First-principles data

HSE03 gives a two-dimensional (2D) nanosheet of monoclinic Mo1 S2 Ta1 Te2 [Pm, no. 6] (2-layer) a density of states within about 0.2 eV of the Fermi level of 0.464 states/eV per atom.

r²SCAN gives the (100) face of orthorhombic zirconium molybdenum oxide (ZrMoO4) [Cmmm, no. 65] (film thickness 10.0 Å) a density of states within about 0.2 eV of the Fermi level of 0.314 states/eV per atom, a spin polarisation near the Fermi level of 99.97 % and a largest spin moment on one atom of 1.477 μB.

PBEsol predicts that tetragonal Fe1 Lu1 N1 O1 [P4/mmm, no. 123] has a density of states within about 0.2 eV of the Fermi level of 0.672 states/eV per atom, a mean Fermi velocity of 2.518 10⁵ m/s, a spin polarisation near the Fermi level of -71.27 %, a shear modulus (Hill average) of 106.2 GPa, a Young's modulus (Hill average) of 264.9 GPa and an elastic constant C11 of 281.2 GPa.

r2SCAN+D3(BJ)-ATM predicts that the (11-20) face of rhombohedral PtCu3 intermetallic [R-3m, no. 166] (film thickness 6.6 Å) (remark: doubtful: the k-mesh, or the interpolation on it, may be too coarse) has a density of states within about 0.2 eV of the Fermi level of 0.477 states/eV per atom.

HSE06 predicts that Hf5NbRh4 [P4/mmm] has a density of states within about 0.2 eV of the Fermi level of 0.597 states/eV per atom.

vdW-DF3-opt1 predicts that the (101) surface of MgZr [P4/nmm] (8.7 Å film) has a density of states within about 0.2 eV of the Fermi level of 1.073 states/eV per atom.

HSE06 predicts that the (110) surface of VWSn [I4/mmm] (6.7 Å film) has a density of states within about 0.2 eV of the Fermi level of 0.437 states/eV per atom, a spin polarisation near the Fermi level of -18.59 % and a largest spin moment on one atom of 2.051 μB.

r²SCAN gives a two-dimensional (2D) nanosheet of monoclinic Hf1 Se2 Ta1 Te2 [Cm, no. 8] (2-layer) a density of states within about 0.2 eV of the Fermi level of 0.454 states/eV per atom.

r²SCAN gives the (110) surface of ScPtSn [F-43m] (4.5 Å film) a density of states within about 0.2 eV of the Fermi level of 1.145 states/eV per atom.

PBEsol predicts that the (10-10) face of hexagonal scandium manganese arsenide (Sc6MnAs2) [P-62m, no. 189] (film thickness 6.2 Å) has a density of states within about 0.2 eV of the Fermi level of 1.185 states/eV per atom.

LDA gives Ti2NbGe2 [P4/mbm] a density of states within about 0.2 eV of the Fermi level of 0.514 states/eV per atom.

PBEsol gives the (110) surface of BaGa2Si2 [Cmcm] (11.9 Å film) (remark: doubtful) a density of states within about 0.2 eV of the Fermi level of 0.312 states/eV per atom.

r²SCAN gives the (100) face of tetragonal U2Co2Sn intermetallic [P4/mbm, no. 127] (film thickness 10.8 Å) (remark: doubtful) a density of states within about 0.2 eV of the Fermi level of 1.222 states/eV per atom, a spin polarisation near the Fermi level of 44.95 % and a largest spin moment on one atom of 2.522 μB.

vdW-DF predicts that the (100) face of orthorhombic NbRuAu intermetallic [Cmcm, no. 63] (film thickness 4.6 Å) has a density of states within about 0.2 eV of the Fermi level of 0.937 states/eV per atom.

PBEsol predicts that the (10-10) surface of BaSr2Ag6 [P6/mmm] (21.4 Å film) has a density of states within about 0.2 eV of the Fermi level of 0.369 states/eV per atom.

r²SCAN predicts that orthorhombic SrNiAl2 intermetallic [Cmcm, no. 63] has a density of states within about 0.2 eV of the Fermi level of 0.464 states/eV per atom.